We ran r²SCAN+rVV10 on a substrate-free HfO₂ film 5 cation layers thick, cut parallel to the (001) plane of the tetragonal P42/nmc crystal (3.6 x 3.6 x 5.2 Å reference cell for hkl, uncovered surfaces) (remark: not checked against measurements; it may have no barrier to the lower form; only metastable; the k-mesh can miss a band edge) and found that its ionisation energy (mean of both faces) is 7.69 eV, its electron affinity (mean of both faces) is 3.48 eV and its theoretical band gap (counting any surface states) is 4.21 eV.
When an unsupported 7-cation-layer Hf₀.₅Zr₀.₅O₂ (-101) slab cleaved from the monoclinic P21/c phase (Hf/Zr/Hf/Zr plane sequence, bare faces) is calculated with r²SCAN+rVV10 (remark: not checked against measurements; the k-mesh can miss a band edge), the ionisation energy (mean of both faces) is 6.75 eV, the electron affinity (mean of both faces) is 2.27 eV and the theoretical band gap (counting any surface states) is 4.48 eV.
When a free-standing (001) film of 6 cation layers cut from polar orthorhombic (Pca21) ZrO2 (polar axis c, with 1 × (3 O replaced by 2 N) on each face per 27 Å² cell, faces named by its polarization as cut) is calculated with r²SCAN+rVV10 (remark: not checked against measurements; the film left that phase as it relaxed, and what it became depends on the search; the k-mesh can miss a band edge), the ionisation energy (polarization's positive face) is 6.38 eV, the ionisation energy (polarization's negative face) is 5.85 eV, the electron affinity (polarization's positive face) is 3.79 eV, the electron affinity (polarization's negative face) is 3.26 eV and the theoretical band gap (counting any surface states) is 2.59 eV.